We ran r2SCAN on AlInPt (P4/nmm) and found that its width of the hyperbolic range of photon energy is 0.00 eV, its chroma C* is 34, its lightness L* is 89, its redness a* is -3, its yellowness b* is 34 and its least plasma energy over polarisations is 7.39 eV.
We ran DD-RSH-CAM with spin-orbit coupling on cadmium thiogallate (CdGa2S4) and found that its calculated excess of the least direct gap over the band gap by DD-RSH-CAM is 0.00 eV.
We ran r2SCAN on ZrIn2Si3O9 (P63/m) and found that its calculated band gap is 2.83 eV.
When Sc2Sr3O5Te (P4/mmm) is calculated with r2SCAN+rVV10, the density is 4.94 g/cm³, the energy above competing phases is 13 meV/atom and the cohesive energy is 6.09 eV/atom.
We ran r2SCAN+rVV10 on Cs2PtF6 (cesium hexafluoroplatinate(IV)) (P-3m1) and found that its formation energy is -2.44 eV/atom.
We ran r2SCAN+rVV10 on MoAs (molybdenum monoarsenide) (P-6m2) and found that its volume is 16.0 Å³/atom.
We ran r2SCAN+rVV10 on La3Si3F2 (Cmcm) (remark: the magnetic order is undecided) and found that its magnetic moment is 0.09 μB/atom.
We ran r2SCAN on Zn2Sr (P6/mmm) and found that its formation energy is -0.25 eV/atom.